[DFT (r2SCAN)] Co₃PtNi₄ (No. 123): D(E) averaged from about 0.2 eV below to about 0.2 eV above EF = 0.936 states/eV per atom, near-EF spin polarization = -66.74 %, largest atomic spin magnetic moment = 1.965 Bohr magnetons
[SCAN] Mg₂Pt₃Si (No. 166): D(E) averaged from about 0.2 eV below to about 0.2 eV above EF = 0.220 states/eV per atom